## PdMgEr (P-62m)
r2SCAN meta-GGA results
remark: 4f levels left out
calculated band gap: 0.0 eV

## hexagonal InGaO3 (P63/mmc), no spin
r2SCAN meta-GGA results
energy of formation: -2.0 eV per atom

## GaBiTeO6 (P312)
r2SCAN meta-GGA results
lattice thermal conductivity along a at 300 K by the Boltzmann equation in r2SCAN: 5.93 W/(m K)
lattice thermal conductivity along b at 300 K by the Boltzmann equation in r2SCAN: 5.93 W/(m K)
lattice thermal conductivity along c at 300 K by the Boltzmann equation in r2SCAN: 4.69 W/(m K)
free path beyond which half of the heat is carried at 300 K by the Boltzmann equation in r2SCAN: 21.9 nm
mean lattice thermal conductivity with one isotope of each element at 300 K by the Boltzmann equation in r2SCAN: 5.54 W/(m K)
share of the heat-carrying phonons' scattering that is by four-phonon collisions at 300 K by the Boltzmann equation in r2SCAN: 8.3 %

## Ga4CdSb4S (R3m)
r2SCAN meta-GGA results
net moment: 0.0 μB per atom

## monoclinic Cu2SiS3 (Cc)
HSE06 hybrid DFT results
lattice thermal conductivity along a at 300 K by the Boltzmann equation in HSE06: 3.02 W/(m K)
lattice thermal conductivity along b at 300 K by the Boltzmann equation in HSE06: 2.47 W/(m K)
lattice thermal conductivity along c at 300 K by the Boltzmann equation in HSE06: 3.06 W/(m K)
free path beyond which half of the heat is carried at 300 K by the Boltzmann equation in HSE06: 94.8 nm
mean lattice thermal conductivity with one isotope of each element at 300 K by the Boltzmann equation in HSE06: 2.78 W/(m K)
share of the heat-carrying phonons' scattering that is by four-phonon collisions at 300 K by the Boltzmann equation in HSE06: 14.8 %
experiment: thermal conductivity = 1.2 W/(m K) (low-temperature allotrope, polycrystal, 298 K)

## Ir2Rh7 (P-31m), (2-1-11) surface
r²SCAN+rVV10 results
surface energy: 2.8 J/m²

## BePd6Ca2 (Fm-3m)
r2SCAN meta-GGA results
density: 8.18 g/cm³
energy above competing phases: -12 meV/atom
cohesive energy: 4.27 eV/atom
states at Fermi level: 0.26 per eV per atom

## TbFe2Ge2 (I4/mmm)
r²SCAN+DMFT at 600 K with a fixed double counting, paramagnetic, with an assumed rate for phonons results
resistivity at 600 K by DMFT: 165 μΩ cm

## NaYSe2O6 (Pna21)
r2SCAN meta-GGA results
energy of formation: -1.9 eV per atom

## Ni5Na4O10 (P-1)
HSE06 hybrid DFT results
highest vibration at Γ, without the longitudinal shift, in HSE06: 651 cm⁻¹
strength of the strongest infrared line in HSE06: 2168 km/mol per formula unit
strength per volume of all the infrared lines in HSE06: 47.49 km/mol per Å³
share of the strongest infrared line in the strength of all, in HSE06: 24 %
frequency of the strongest infrared line in HSE06: 550 cm⁻¹

## K3Zn2F7 (I4/mmm)
Boltzmann equation in r²SCAN results
share of the lattice thermal conductivity that is tunnelling between modes in r2SCAN at 300 K: 23.19 %
ratio of the best direction's lattice thermal conductivity to the worst's at 300 K by the Boltzmann equation in r2SCAN: 1.70
lattice thermal conductivity in its worst direction at 300 K by the Boltzmann equation in r2SCAN: 1.40 W/(m K)
mean width of the phonons, as a share of their frequency, in r2SCAN at 300 K: 6.6 %
mean lattice thermal conductivity at 300 K by the Boltzmann equation in r2SCAN: 2.04 W/(m K)

## CoPO4 (Cc)
r²SCAN+U results
free path beyond which half of the heat is carried at 300 K by the Boltzmann equation in r2SCAN+U: 2.4 nm
share of the heat-carrying phonons' scattering that is by four-phonon collisions at 300 K by the Boltzmann equation in r2SCAN+U: 60.8 %

## Zn2SiTe4 (I-42m)
HSE06 hybrid DFT results
net moment: 0.0 μB per atom

## CeZr7O16 (P-4m2)
Boltzmann equation in r²SCAN results
ratio of the best direction's lattice thermal conductivity to the worst's at 300 K by the Boltzmann equation in r2SCAN: 1.06
lattice thermal conductivity in its worst direction at 300 K by the Boltzmann equation in r2SCAN: 2.72 W/(m K)
mean width of the phonons, as a share of their frequency, at 300 K by the Boltzmann equation in r2SCAN: 6.28 %
mean lattice thermal conductivity in r2SCAN at 300 K: 2.82 W/(m K)

## GaY3O6 (Cmc21), temperature: 300, mass of: Ga, mass: 129.0
Boltzmann equation in r²SCAN, with Ga's mass set to 129 results
share of the lattice thermal conductivity that is tunnelling between modes at 300 K by the Boltzmann equation in r2SCAN, with one element's mass changed: 7.73 %
share of the heat-carrying phonons' scattering that is by four-phonon collisions at 300 K by the Boltzmann equation in r2SCAN, with one element's mass changed: 4.2 %
free path beyond which half of the heat is carried at 300 K by the Boltzmann equation in r2SCAN, with one element's mass changed: 52.9 nm
lattice thermal conductivity along a at 300 K by the Boltzmann equation in r2SCAN, with one element's mass changed: 5.51 W/(m K)
lattice thermal conductivity along b at 300 K by the Boltzmann equation in r2SCAN, with one element's mass changed: 4.18 W/(m K)
lattice thermal conductivity along c at 300 K by the Boltzmann equation in r2SCAN, with one element's mass changed: 6.58 W/(m K)

## La3Sb2O (Pnma), (101) surface
r²SCAN+rVV10 results
work function: 3.3 eV